Compound, Symmetry, Method, Remark, Mixing energy relative to PbSe and PbTe in the Fm3̄m structure [meV per atom]
Pb4Te3Se, Pm-3m, PBEsol, doubtful: the cell and its end members may not have kept one structure, 22.29